Simulation summary

polar orthorhombic (Pca21) ZrO2 with In on 6.25% of the cation sites and Ta on 6.25% of the cation sites (stress-free, one quasi-random Zr28In2Ta2O64 cell, uniform polarization reversal with oxygen crossing the cation planes, through Pbcm) was studied in DFT-LDA (remark: not checked against measurements), where its switching barrier equals 128.4 meV per formula unit, its energy of the reversed state relative to the start, with the dopants left in place equals 0.5 meV per formula unit and its spontaneous polarization (half the charge switched along c) equals 66.5 μC/cm². Within HSE06 hybrid DFT, Zn_{Si} in 4H-CSi (4H polytype, charge +1, spin 3/2, on the hexagonal site of Si, about C3v symmetry, nucleus: Zn with 4 C at 2.06 to 2.08 Å, part of the defect, 2.06 Å from the atom with the most spin) (remark: the isotropic part lacks core polarization) is found to have a principal ⁶⁷Zn hyperfine value (smallest in size) of -49.2 MHz, a principal ⁶⁷Zn hyperfine value (middle in size) of -49.2 MHz and a principal ⁶⁷Zn hyperfine value (largest in size) of -49.2 MHz. Within scalar-relativistic CCSD(T), an isolated pair of neutral Al and Ni atoms (lowest electronic state found, head-on collision, by centre-of-mass energy) (remark: not checked against measurements) is found to have a distance of closest approach (at 1 eV) of 1.610 Å, a distance of closest approach (at 3 eV) of 1.510 Å, a distance of closest approach (at 10 eV) of 1.323 Å, a distance of closest approach (at 30 eV) of 1.107 Å, a distance of closest approach (at 300 eV) of 0.663 Å and a distance of closest approach (at 1000 eV) of 0.4469 Å. Within r2SCAN with semicore states, a Ga atom (bonded to 5 O at 1.83 to 2.18 Å) in amorphous Ga-Zn oxide (Ga:Zn = 5:1) (defect-free, quenched sample 1) (remark: such values missed their lab check; a learned potential made the glass) is found to have a quadrupole coupling C_Q of ⁷¹Ga of 24.9 MHz. TiO₂:Al,F (rutile, 1 Al_Ti + 1 F_O in 8 f.u.) (most stable of the configurations considered, (110) layer coherent with IrO₂, sp. gr. Cm, a ≤ b (ideal rutile axes), single domain at 0 K, cell shape and volume fixed) was studied in GGA-PBEsol (remark: the same calculation in r2SCAN+rVV10 missed its lab check; the cell is polar, so this may be a frozen ferroelectric's response; r2SCAN+rVV10 missed a lab check of how strain shifts anatase's soft mode; undoped rutile TiO2 comes out much too soft), where its polarization induced by 1 MV/cm (normal to the film, in the softer sense) equals 8.00 μC/cm² and its energy density stored at 1 MV/cm (normal to the film, in the softer sense) equals 3.92 J/cm³. an isolated neutral Cu–W atom pair (lowest-energy spin-unrestricted solution found) was studied in scalar-relativistic r2SCAN, where its net number of unpaired spins (0.35 Å apart) equals 1, its net number of unpaired spins (0.4 Å apart) equals 1, its net number of unpaired spins (0.45 Å apart) equals 1, its net number of unpaired spins (0.5 Å apart) equals 3, its net number of unpaired spins (0.6 Å apart) equals 3 and its net number of unpaired spins (0.7 Å apart) equals 3. bond cleavage in adsorbed AlH₂(N(CH₃)₃) yielding the adsorbates AlH₂ and N(CH₃)₃ on aluminum-terminated Al₃Ta(110) was studied in harmonic transition-state theory on r2SCAN+rVV10//rev-vdW-DF2 (remark: the same calculation in rev-vdW-DF2 missed its lab check on barriers), where its log10 of the forward rate constant in s⁻¹ (200 °C) equals 4.9, its log10 of the forward rate constant in s⁻¹ (300 °C) equals 6.4, its log10 of the forward rate constant in s⁻¹ (400 °C) equals 7.5 and its log10 of the backward rate constant in s⁻¹ (300 °C, per site at unit coverages) equals 7.6. Within r2SCAN+rVV10, a slab model of the monoclinic Hf₀.₅Zr₀.₅O₂ (110) surface (P21/c, free-standing, 8 cation layers) (clean slab, biaxial strain ε = -1.5%, Hf planes alternating with Zr planes) (remark: not checked against measurements) is found to have a mean cation Bader charge in cation layer 7 (counted from the face with the higher vacuum level) of 2.64 e and a mean cation Bader charge in cation layer 8 (counted from the face with the higher vacuum level) of 2.58 e. A gain peak (mostly the antisymmetric C-H stretch of CH3 bonded to C) in the infrared difference spectrum (after less before, reacting groups only, field normal to the surface, 20 cm-1 line width) of the step N-H* + Hf(NEtMe)4 → N-Hf(NEtMe)3* + HNEtMe on SiO₂(101) (α-cristobalite, 4.9 NH₂/nm²) (simulation cell of 1.6 nm²) was studied in r2SCAN+rVV10 (remark: not checked against measurements; one of several forms of this termination; the product may have lower forms), where its infrared intensity gained (per cell, as that of one line of the same height) equals 27 km/mol. Within PBEsol on rescaled r2SCAN geometries, a free-standing wire, 0.74 nm across and running along [001], of NiSi (space group Pnma) (20 atoms per unit cell, composition Ni₁₀Si₁₀) (remark: not checked against measurements; partly reconstructed from the ideal cut) is found to have an excess energy over the bulk crystal (0 K) of 0.905 eV/atom and an excess energy per nominal surface area (0 K) of 2.26 J/m². Within PBE0-D3(BJ)/SMD//B3LYP-D4, the aqueous reaction HF + Si(OH)3(OP(O)(OH)2) → P(O)F(OH)2 + Si(OH)4 (undissociated molecules at 1 mol/L in pure water, no explicit solvent) (remark: checked against only a few measurements; the continuum hydrates HF too weakly) is found to have a Gibbs energy of reaction at 25 °C of -13.6 kJ/mol. The reaction O-H* + Ru(EtCp)2 → O-Ru(EtCp)* + EtCpH (Ru(EtCp)2 = bis(ethylcyclopentadienyl)ruthenium) at a full inhibitor layer of 3-hexyne (bound by hexyne + H* → C6H11*; 3.0 per nm²) on hydroxylated monoclinic ZrO2(-111), with 4.5 bridging OH per nm² (1.33 nm² cell, gas at 10 Pa) was studied in transition-state theory on optB88-vdW//r2SCAN+rVV10 (remark: not checked against measurements; from a constrained structure, not a true saddle; with estimated vibrations), where its Arrhenius activation energy of the reaction from the adsorbed state (250 °C) equals 5.46 eV, its log10 of the rate constant of the reaction from the adsorbed state in s⁻¹ (250 °C) equals -40.1 and its log10 of the reaction probability per collision (250 °C) equals -50.7. Within GGA-PBEsol, rutile TiO₂ ((001) film strained to take up 25% of its lattice mismatch with IrO₂, single-domain P42/mnm phase, ideal rutile frame with a ≤ b, at 0 K and constant strain) (remark: the same calculation in r2SCAN+rVV10 missed its lab check; functionals disagree over twofold along one direction; undoped rutile TiO2 comes out much too soft) is found to have a mean static permittivity of 489, a static permittivity normal to the film of 840, a static permittivity along a of 316, a static permittivity along b of 316 and a static permittivity along c of 840. Ni3Sn-type La3Al (space group P63/mmc) (r2SCAN structure) was studied in PBEsol + Boltzmann transport with a constant mean free path (remark: not checked against measurements), where its transverse orbital magnetoresistance Δρ/ρ (averaged over three axes, with field times mean free path at 100 T nm) equals 3.2 %, its transverse orbital magnetoresistance Δρ/ρ (averaged over three axes, with field times mean free path at 1000 T nm) equals 53 %, its longitudinal orbital magnetoresistance Δρ/ρ (averaged over three axes, with field times mean free path at 100 T nm) equals 1.4 % and its longitudinal orbital magnetoresistance Δρ/ρ (averaged over three axes, with field times mean free path at 1000 T nm) equals 19 %. C_{Al}–N_{O} in alpha-Al₂O₃ (charge 0, C1 symmetry, local vibrational mode: the 3rd highest of 3) was studied in PBEsol at r2SCAN's lattice (remark: its lab check passed, but had no case like this), where its harmonic wavenumber equals 980 cm-1. Tricarbonyl(trimethylenemethane)ruthenium adsorbed on a full inhibitor layer of N,N-dimethylaniline (bound by PhNMe2 → C8H10N* + ½ H2; 1.9 per nm²), less one molecule per cell, on bare ruthenium(0001) (supercell area of 1.57 nm²) was studied in transition-state theory on optB88-vdW//r2SCAN+rVV10 (remark: not checked against measurements; with estimated vibrations), where its Arrhenius activation energy of molecular desorption (250 °C) equals 0.79 eV, its log10 of the rate constant of molecular desorption in s⁻¹ (150 °C) equals 8.7, its log10 of the rate constant of molecular desorption in s⁻¹ (250 °C) equals 10.5 and its log10 of the rate constant of molecular desorption in s⁻¹ (350 °C) equals 11.8. An O atom (bonded to 4 Zn; 3.29 Å from the defect) at an O vacancy holding one H (charge +1; as H on metal; the missing O was bonded to 4 Zn; nearest metals Zn at 1.8 Å, Zn at 2.0 Å, Zn at 2.5 Å, Zn at 3.0 Å and Ga at 3.0 Å) in Ga-Zn-O in the amorphous phase (Ga:Zn at. ratio 1:2) was studied in HSE06 on r2SCAN geometries (remark: such values missed their lab check; a learned potential made the glass), where its quadrupole coupling C_Q of ¹⁷O equals -1.90 MHz. Within r2SCAN+rVV10, SiH₄ adsorbate on the W-terminated face of bare WC(0001) (molecular adsorption, coverage 1.14 nm⁻²) (remark: at best metastable, as a reacted form is lower in r2SCAN+rVV10) is found to have a net Bader charge on the adsorbate of -0.76 e and a work function change on adsorption of -0.43 eV. H interstitial in amorphous In-Zn-O (In:Zn = 2:1) (mean over samples) was studied in HSE06 (relaxed in HSE06) + transition-state theory with r2SCAN prefactors (remark: a learned potential made the glass; the activation energy is too high, to judge by measurements), where its activation energy of the defect's diffusivity (charge +1, 100 to 400 °C) equals 1.30 eV. the Σ37 (743)[-111] symmetric tilt grain boundary in bcc Ta was studied in PBEsol + Landauer transport (remark: the same calculation in r2SCAN missed its lab check; may include another fault beside the boundary; may depend on the cell's size; the boundary changed form in its last relaxation), where its specific resistance equals 0.546 fΩ m², its mean electron reflection probability equals 49.2 % and its Landauer conductance per area equals 0.9012 ×10¹⁵ S/m². Within rev-vdW-DF2, the reaction Pt(CH3)2* → Pt(CH3)* + CH3* on Pt(111) (remark: this method puts whole depositions too far uphill) is found to have a reaction energy (each species adsorbed separately) of -0.04 eV. An O atom (bonded to 2 In and 2 Zn; 2.91 Å from the defect) at interstitial H (charge -1; as a hydroxyl; nearest metals Zn at 2.3 Å, Ga at 2.5 Å, In at 2.5 Å, Zn at 2.7 Å and Ga at 2.8 Å) in amorphous In-Ga-Zn-O (In:Ga:Zn = 4:1:1) was studied in r2SCAN meta-GGA (remark: not checked against measurements; a learned potential made the glass; it may ionize in a larger cell; metals trap two of the electrons, and in HSE06 such forms are almost never as stable as charge +1; without the cell's charged background, about 0.2 eV higher per unit of positive charge; with the core hole its sign may differ), where its initial-state O 1s binding-energy shift (relative to its element's mean in the defect-free film) equals 0.03 eV and its initial-state O 1s binding-energy shift (relative to the same atom without the defect) equals -0.46 eV. Within HSE06 hybrid DFT, Li on Ga's site in CuAu-ordered GaAlAs2 (space group P-4m2) (an ordered alloy) is found to have a distance from the Li atom to its nearest neighbour, As (charge 0) of 2.41 Å, a displacement of the Li atom from the lattice site (charge 0) of 0.01 Å, a distance from the Li atom to its nearest neighbour, As (charge -1) of 2.43 Å and a displacement of the Li atom from the lattice site (charge -1) of 0.01 Å. Within rev-vdW-DF2, HCN adsorbed on Si-terminated hexagonal MoSi2(10-11) is found to have a shortest bond from adsorbate C to surface Si of 1.86 Å, a shortest bond from adsorbate C to surface Mo of 2.28 Å, a shortest bond from adsorbate N to surface Si of 1.80 Å, a shortest bond from adsorbate N to surface Mo of 2.23 Å, a C-H bond length within the adsorbate of 1.10 Å and a C-N bond length within the adsorbate of 1.39 Å. LiNbO₃ (space group R3c) (LiNbO₃-type, uniaxial tension along [0001], other stress components relaxed) was studied in r2SCAN meta-GGA, where its lowest phonon frequency (over a small supercell's wavevectors without the translations, negative if imaginary, at 10% tensile strain) equals 3.24 THz. The reaction [C6H6N]* + HfCl4 → Cl* + [C6H6N]HfCl3 at a full inhibitor layer of aniline (bound by aniline + OH* → C6H6N* + H2O; 4.2 per nm²) on OH-covered Cu₂O(100) (5.6 bridging OH per nm²), a model for native Cu oxide (supercell area of 1.43 nm²) was studied in r2SCAN+rVV10 (remark: not checked against measurements; in the adsorbed product the ligand only bridges to the surface), where its reaction energy (from the separated reactants to the adsorbed products) equals 0.40 eV. An O atom (bonded to 3 Ga; 3.56 Å from the defect) at interstitial H (charge -1; as a hydroxyl; nearest metals Ga at 2.4 Å, Ga at 2.4 Å, Ga at 2.5 Å, Ga at 2.5 Å and Ga at 2.6 Å) in amorphous Ga-Zn oxide (Ga:Zn = 2:1) was studied in r2SCAN meta-GGA (remark: not checked against measurements; a learned potential made the glass; metals trap two of the electrons, and in HSE06 such forms are almost never as stable as charge +1; without the cell's charged background, about 0.2 eV higher per unit of positive charge; with the core hole its sign may differ), where its initial-state O 1s binding-energy shift (relative to its element's mean in the defect-free film) equals -0.22 eV and its initial-state O 1s binding-energy shift (relative to the same atom without the defect) equals -0.13 eV. the reaction SeOBr⁺(g) → SeBr⁺(g) + O(g) was studied in ωB97M-V//ωB97X-D3(BJ) (remark: not checked against measurements), where its dissociation energy at 0 K equals 3.46 eV. Within r2SCAN+rVV10, the ligand transfer F* + SiCl4 → Cl* + SiFCl3, which hands Cl to a top Ca atom (originally bonded to 7 F) on CaF2(111) (1.52 nm² cell) (remark: not checked against measurements) is found to have an adsorption energy before reaction (negative if bound) of -0.51 eV, a reaction energy (from the separated reactants to the separated products) of -0.73 eV, a reaction energy (from the separated reactants to the adsorbed products, before desorption) of -1.16 eV and a desorption energy of the gaseous product of 0.43 eV. Within r2SCAN-D4//PBE0-D3(BJ), the gas-phase reaction InMe2(OSiH3) → InMe2 + OSiH3 (remark: not checked against measurements) is found to have a bond dissociation enthalpy at 298 K of 397.5 kJ/mol. Within r2SCAN-D4//ωB97X-D3(BJ), the electron-induced loss of a singly charged hydrogen cation from gas-phase IrHCl₂ leaving neutral IrCl₂ and 2 free electrons (remark: not checked against measurements) is found to have a thermochemical threshold energy at 0 K of 16.44 eV. CHOH(ads) → COH(ads) + H(ads) on Si-terminated TaSi₂(10-12) was studied in r2SCAN+rVV10//rev-vdW-DF2 (remark: not checked against measurements; the surface itself rearranges), where its reaction energy (each species adsorbed separately) equals 0.01 eV.